First-principles data

crystal & symmetry & system & functional & remark & result \\
\hline
Fe4STe3 & Pmm2 & +2% (100) biaxial strain & optB88-vdW & doubtful & density of states within about 0.2 eV of the Fermi level 0.757 states/eV per atom; spin polarisation near the Fermi level -11.54 %; largest spin moment on one atom 1.996 μB \\
Ba2CaTi3O9 & Amm2 & +1.5% biaxial strain in the (001) plane, other dimensions held & rigid-ion Morse (force field) & doubtful & energy relative to the unstrained cell 6.722 meV/atom; mean in-plane stress, positive in tension 5.596 GPa \\
linnaeite (Co3S4) & - & - & DFT-LDA & - & density of states within about 0.4 eV of the Fermi level 0.578 states/eV per atom \\
Ge2SiN4 & I-42d & uniaxial ε_[100] = +3%, ε_⊥ = 0 & HSE06@PBE & - & theoretical smallest direct gap 3.480 eV \\